First-principles data

rhombohedral GaAlIn2O6 (R3, No. 146) | GGA-PBEsol | ΔH_mix relative to InAlO3 (R3) and InGaO3 (R3) 12.65 meV/atom